DFT results

DFT (LDA) run on ordered TiIrSi0.5Ge0.5 in P-6m2 (remark: doubtful: the cell and its end members may not have kept one structure) finished: ΔH_mix relative to TiIrGe (P-6m2) and TiIrSi (P-6m2) = 5.823 meV per atom